* 2H-AlN, H<sub>i</sub>-C<sub>N</sub> complex, charge +1, spin 1/2, about Cs symmetry, nucleus: N with 4 Al at 1.87 to 1.90 Å, 3.03 Å from the atom with the most spin, mean of 2 alike: DFT-HSE06 isotropic part of the nitrogen-14 hyperfine tensor 3.89 MHz, ¹⁴N dipolar HFCC A<sub>dip</sub> (A∥ = A<sub>iso</sub> + 2A_dip) 2.93 MHz, ¹⁴N quadrupole coupling constant e²qQ/h 0.24 MHz, quadrupolar asymmetry parameter η<sub>Q</sub> 0.78, Voronoi atomic spin population ρ 0.052 electrons, integrated s spin density inside the atomic PAW sphere 0.002 electrons
* surface reaction Al(CH<sub>3</sub>CH(CH<sub>2</sub>)CH<sub>3</sub>)2(ads) + CoCl<sub>2</sub>(ads) → Al(CH<sub>3</sub>CH(CH<sub>2</sub>)CH<sub>3</sub>)2Cl(ads) + CoCl(ads) on Al/Co-terminated CoAl(110): rev-vdW-DF2 (remark: the program warned about an electronic state; the barrier may be too low, as DFT didn't follow the whole path) TS Co···Cl distance (bond cleavage) 2.71 Å, Al–Cl distance in the transition state, forming bond 2.50 Å, imaginary frequency of the transition state (magnitude, rigid slab) 14 cm^-1, total net Bader charge of the adsorbed species in the TS geometry -0.85 e, ZPVE correction to the forward barrier height -0.01 eV
* β-Si3N4(10-10) with 4.5 NH2 and 4.5 NH per nm², band of the Si-N stretch of NH2 bonded to Si (mixed with the motion of the slab's own bonds; 3 modes per cell), 1.3 nm² cell: DFT-PBEsol ⟨d⟩ of the stretching bonds 1.738 Å
* bilayer of α-In2Se3 (fourfold side up) on α-In2Se3 (fourfold side down) in AbBcA AcBbA stacking, bottom-up stacking notation, uppercase anions: DFT (LDA) (remark: not checked against measurements; a layer's own planes slip at some shifts, so it may keep its form only by symmetry) stacking energy with respect to AbBcA BaCcB 101.87 meV per unit cell, interlayer spacing d (between the facing atomic planes) 3.727 Å
* am-Al<sub>2</sub>O<sub>3</sub> with a surface OH concentration of 7.2 per nm², F atom (bonded to Hf, and to Al of the surface) of intact adsorbed HfF4, θ = 0.90 nm⁻²: PBEsol ΔSCF on r²SCAN+rVV10 geometries (remark: its lab check passed, but had no case like this; one small patch, and a learned potential made the glass; the surface is metastable, as it has a lower form; a bond of the surface opens) binding energy E<sub>b</sub> of the fluorine 1s level with respect to the vacuum level of the surface without adsorbates (calibrated to one measured line) 690.19 eV
* Y5Ge4 (Cmce), r2SCAN structure, axes b < c < a: HSE06 + Boltzmann transport with a constant relaxation time (remark: the same calculation in r2SCAN missed its lab check on Hall coefficients for a constant mean free path; so anisotropic that a polycrystal's value can lie far from the mean) low-field ordinary Hall constant at 295 K for a field applied along the a direction (positive if hole-like) 15.0 ×10⁻¹⁰ m³/C, ordinary Hall coefficient for B ∥ b and ω<sub>cτ</sub> ≪ 1 at 295 K (R<sub>H</sub> < 0 for electrons) 2.67 ×10⁻¹⁰ m³/C, normal Hall coefficient at 295 K in a weak magnetic field parallel to c (negative for n-type conduction) 6.70 ×10⁻¹⁰ m³/C, 295 K ordinary Hall coeff. (low field, avg. over directions, − for electrons, + for holes) 8.11 ×10⁻¹⁰ m³/C
* wurtzite GaN (No. 186), Ga<sub>N</sub>, charge +3, spin 1/2, about Cs symmetry, nucleus: N with 4 Ga at 1.85 to 1.97 Å, 3.49 Å from the atom with the most spin, mean of 2 alike: PBEsol on HSE06 geometries (remark: this charge is never the stable one) isotropic part of the nitrogen-14 hyperfine tensor 5.79 MHz, ¹⁴N dipolar HFCC A<sub>dip</sub> (A∥ = A<sub>iso</sub> + 2A_dip) 1.47 MHz, ¹⁴N quadrupole coupling constant e²qQ/h 0.66 MHz, Voronoi atomic spin population ρ 0.031 electrons
* polar orthorhombic (Pca21) Hf0.5Zr0.5O2 with Gd on 6.25% of the cation sites, Sc on 6.25% of the cation sites and compensating vacancies on 3.12% of the O sites, stress-free, one quasi-random Hf14Zr14Gd2Sc2O62 cell, single domain, axis 1 the long one and 3 along the polarization as counted from fluorite: DFT-HSE06 (remark: not checked against measurements; the polar phase is strongly distorted) elastic modulus C44 70 GPa, elastic modulus C55 52 GPa, elastic modulus C66 88 GPa
* monoclinic (P21/c) ZrO2 with In on 12.5% of the cation sites and Ta on 12.5% of the cation sites, stress-free, one quasi-random Zr24In4Ta4O64 cell: DFT (LDA) (remark: not checked against measurements) shortest pseudocubic lattice parameter 5.069 Å, intermediate edge length of the pseudocubic cell 5.170 Å, maximum pseudocubic lattice parameter 5.225 Å
* amorphous In-Ga-Zn oxide (In:Ga:Zn = 2:1:3), 90 O atoms, defect-free, quenched sample 1: DFT-r2SCAN (remark: not checked against measurements; a learned potential made the glass) mean initial-state 1s binding energy of the 4 O atoms bound to 1 Ga and 3 Zn minus that of all O atoms 0.06 eV, mean initial-state 1s binding energy of the 3 O atoms bound to 2 In and 1 Ga minus that of all O atoms -0.25 eV, average initial-state O 1s XPS chemical shift from the overall mean binding energy for the 6 atoms coordinated to 2 In, 1 Ga and 1 Zn 0.17 eV, mean initial-state 1s binding energy of the 4 O atoms bound to 2 In and 1 Zn minus that of all O atoms -0.76 eV, mean initial-state 1s binding energy of the 14 O atoms bound to 2 In and 2 Zn minus that of all O atoms 0.02 eV, mean initial-state 1s binding energy of the 10 O atoms bound to 3 In and 1 Zn minus that of all O atoms -0.01 eV
* gas-phase dissociative ionization e⁻ + nPr → CH3CH2CH + H⁺ + 2 e⁻, parent molecule: propyl radical: PBE0-D3(BJ)//ωB97X-D3(BJ) (remark: not checked against measurements; a ground state's spin is unsure) thermochemical onset at 0 K 18.14 eV
* Σ5 (310)[001] symmetric tilt grain boundary in C11b WSi2: LAK + Landauer transport (remark: the same calculation in r2SCAN missed its lab check on pure metals' clean boundaries; sensitive to the cell, as the crystal has few channels) areal resistance 7.42 fΩ m², mean electron reflectance 48.7 %, area-normalised Landauer conductance, G/A 0.06573 ×10¹⁵ S/m²
* α-cristobalite SiO<sub>2</sub>(101) with 4.9 Q³ silanols/nm², Al atom (in C2H5Al; bonded to 2 C, and to 2 O of the surface) of the adsorbed product of the step O-AlMe2* + H → O-AlMe(CH2)* + H2 (earlier: AlMe3 monomer binds at O-H and loses Me as CH4), θ = 0.61 nm⁻²: r²SCAN on r²SCAN+rVV10 geometries (remark: the product may have lower forms) Bader effective charge of aluminum in the ground state 2.38 e, atoms-in-molecules (AIM) charge on Al with the core vacancy present and its charge counted 2.62 e, adsorbate Bader electron gain in the core-hole state (overstates charge transfer) 0.24
* a parallel bilayer of WS2 in AbA BcB stacking, under a vertical pressure of 8 GPa, sites lettered from the bottom, anions in capitals: DFT (LDA) (remark: not checked against measurements) interlayer spacing d (between the facing atomic planes) 2.477 Å, electrostatic potential of the top vacuum region relative to the bottom one -172.9 mV, interlayer shear mode of rigid layers 36.6 cm^-1, interlayer breathing mode of rigid layers 60.7 cm^-1, splitting between the two highest valence bands at K 216 meV, interlayer electrostatic potential difference (top minus bottom, averaged over each layer's atoms) -170.9 mV
* amorphous InGaZnO<sub>4</sub> with a low mass density of 4.75 g cm⁻³, Ga atom (bonded to 4 O; to 5 O without the defect; 2.20 Å from the defect) at an O vacancy (charge 0; the missing O was bonded to 1 In, 1 Ga and 2 Zn; nearest metals Zn at 2.1 Å, Ga at 2.2 Å, In at 2.3 Å, Zn at 2.4 Å and Zn at 3.0 Å): DFT-r2SCAN (remark: not checked against measurements; a learned potential made the glass; with the core hole its sign may differ) Ga 1s binding energy shift without final-state effects, relative to the Ga average in the defect-free film 0.07 eV, Ga 1s BE shift (initial state only, same atom, defective minus pristine) -0.26 eV
* solution-phase equilibrium C<sub>3</sub>H<sub>4</sub>O<sub>4</sub> + [Zr(OH)<sub>2</sub>(H<sub>2</sub>O)<sub>6</sub>]²⁺ ⇌ [Zr(C<sub>3</sub>H<sub>3</sub>O<sub>4</sub>)(OH)(H<sub>2</sub>O)<sub>5</sub>]²⁺ + 2 H<sub>2</sub>O (solvent: water), ligand, in any protonation state: malonate: PBE0-D3(BJ)/SMD//B3LYP-D4 with 12 explicit outer waters (remark: not checked against measurements, and ωB97M-V/SMD's mean absolute error on binding constants is 1.8 log units) log10 equilibrium constant (25 °C) 2.5
* gas-phase reaction [TaCl5]2 → 2 TaCl5: r²SCAN-D4//PBE0-D3(BJ) (remark: not checked against measurements) ΔH<sub>diss</sub>(298 K) 49.3 kJ mol⁻¹
* H loss from CHNH<sub>2</sub>* to give CHNH* and H* on the Si-terminated (210) facet of TiSi (axis convention b < c < a): RPBE//rev-vdW-DF2 energy barrier for the surface reaction from the adsorbed initial state 1.32 eV
* reaction C2* → 2 C* on Ni-terminated δ-Ni2Si(100) (axes b < a < c): RPBE//rev-vdW-DF2 (remark: the surface itself rearranges) energy barrier for the surface reaction from the adsorbed initial state 2.25 eV
* a shorted capacitor of tetragonal (P4mm) BaTiO3 (001) between Pt(001) electrodes, 17 cation planes thick, ending in BaO, at -1% biaxial strain, fcc Pt strained to fit the film, abrupt single-domain model, planes counted from the interface that the polarization points away from: r²SCAN+rVV10 (remark: not checked against measurements) DOS(E<sub>F</sub>) of cation plane 13 1.3e-06 per eV per cation, DOS(E<sub>F</sub>) of cation plane 14 0.00035 per eV per cation, DOS(E<sub>F</sub>) of cation plane 15 0.00012 per eV per cation, DOS(E<sub>F</sub>) of cation plane 16 0.0061 per eV per cation, DOS(E<sub>F</sub>) of cation plane 17 0.019 per eV per cation
* 2H-MoS2 (P63/mmc), Ga on Mo's site: DD-RSH-CAM (remark: this method missed its lab check) (0/-) charge transition level above the VBM 0.44 eV, (0/-) charge transition level below the CBM 1.02 eV
* amorphous In-Ga-Zn oxide (In:Ga:Zn = 5:1:3), O atom (bonded to 2 In and 2 Zn; 3.31 Å from the defect) at an O vacancy holding one H (charge +1; as H on metal; the missing O was bonded to 1 Ga and 2 Zn; nearest metals Ga at 1.9 Å, Zn at 2.0 Å, Zn at 2.3 Å, In at 3.0 Å and Ga at 3.4 Å): LAK on r²SCAN geometries (remark: such values missed their lab check; a learned potential made the glass) ¹⁷O quadrupole coupling C_Q (eQV_zz/h) 1.54 MHz
* homogeneous gas reaction in which TiI₄ and Si₂H₆ swap ligands to yield TiHI₃ and SiH₃SiH₂I: transition-state theory with Eckart tunneling on r²SCAN-D4//ωB97X-D3(BJ) (remark: not checked against measurements) log10 of the bimolecular rate constant in cm³/(molecule·s) at 100 °C (high-pressure limit) -29.9, log10 of the bimolecular rate constant in cm³/(molecule·s) at 200 °C (high-pressure limit) -26.6, log10 of the bimolecular rate constant in cm³/(molecule·s) at 300 °C (high-pressure limit) -24.4, log10 of the bimolecular rate constant in cm³/(molecule·s) at 400 °C (high-pressure limit) -22.9
* 3-atom Mo cluster on a single sheet of h-BN, energetically best mounded or standing shape: r²SCAN+rVV10 d<sub>min</sub>(Mo-Mo) in the cluster 2.06 Å, shortest interatomic distance to B in the surface 2.41 Å, cluster charge by Bader (QTAIM) partitioning 0.25 e, Hirshfeld-partitioned net spin moment on the supported cluster 1.7 Bohr magnetons, adhesion energy relative to the free cluster frozen in its supported geometry (positive = bound) 1.18 eV
* otherwise H-passivated (110) surface of Si, band of the bend of GeH bonded to three Si (2 modes per cell) at the reacting site before the step Cl* + H* → HCl(g) (at two bonded surface atoms (Si-Cl and Ge-H)), cell covering 1.3 square nanometres: DFT-PBEsol (remark: not checked against measurements; rough, from few k-points) IR band intensity per simulation cell (sum over both field directions parallel to the surface) 390 km/mol
* GaAs (No. 216), periodically ordered alloy containing 1 Zn_Ga per 8 Ga lattice sites, neutral Ga<sub>7</sub>ZnAs<sub>8</sub> supercell, space group F-43m, (111)[11-2] shear, all other stress components relaxed: HSE06 on r²SCAN geometries (remark: not checked against measurements; a rough estimate, from a coarse k-mesh; earlier instabilities weren't tested) ideal shear strength (estimated at the r2SCAN peak strain) 6.13 GPa
* amorphous indium zinc oxide with an atomic In:Zn ratio of 2:1, In atom (bonded to 5 O; 3.51 Å from the defect) at an O vacancy holding two H (charge +2; as one H on metal and a hydroxyl; the missing O was bonded to 4 In; nearest metals In at 2.1 Å, In at 2.2 Å, In at 2.7 Å, In at 3.1 Å and In at 3.5 Å): DFT-r2SCAN (remark: such values missed their lab check, which had only other elements; a learned potential made the glass) ¹¹⁵In nuclear quadrupole coupling constant (C_Q) 335 MHz, η<sub>Q</sub> 0.78
* Co at the Cu(111)/TiN(111) coincidence interface with Ti-terminated TiN, most open Cu site, solute density 1/0.66 nm⁻², coincidence cell 4:3, twist 30°, ε(TiN) = -2.4%, -2.4%: DFT-r2SCAN (remark: not checked against measurements; an idealized interface, with no sites tried inside the TiN) segregation energy relative to a substitutional site in bulk Cu (negative = favorable segregation) -0.21 eV
* gaseous Co(CO), name: carbonylcobalt: CCSD(T)//ωB97X-D3(BJ) (remark: not checked against measurements) vertical electron affinity (VEA) 0.91 eV, adiabatic electron affinity 0.96 eV, vertical electron detachment energy of the anion 0.97 eV
* electron-attachment-induced cleavage of vapor-phase OF<sub>2</sub> into neutral OF and the atomic fluorine anion: r²SCAN-D4//ωB97X-D3(BJ) (remark: not checked against measurements) thermochemical onset at 0 K -1.59 eV
* wurtzite ZnO doped with 33.3% Mg on the cation sites, (0001) film, +3% biaxial strain, one Zn<sub>32</sub>Mg<sub>16</sub>O<sub>48</sub> SQS, single-domain: DFT-PBEsol (remark: not checked against measurements) stress-form piezoelectric constant (e33) 2.10 C/m2, stress-form piezoelectric constant (e31) -0.50 C/m2, stress-form piezoelectric constant (e15) -0.34 C/m2, effective piezoelectric stress coefficient e<sub>31</sub>,f of a clamped film -2.25 C/m2
* TaAs (No. 109), free-standing wire, 0.44 nm across and running along [100],, 3-atom TaAs<sub>2</sub> repeat unit, axial transport at 300 K: PBEsol on rescaled r²SCAN geometries (remark: not checked against measurements; the relaxation wasn't fully converged; very sensitive to the Fermi level) ballistic-limit conductance (chemical potential shift Δμ = -0.2 eV) 2.96 G₀, ballistic-limit conductance (chemical potential shift Δμ = -0.1 eV) 2.56 G₀, ballistic-limit conductance (chemical potential shift Δμ = +0.1 eV) 0.963 G₀, ballistic-limit conductance (chemical potential shift Δμ = +0.2 eV) 0.744 G₀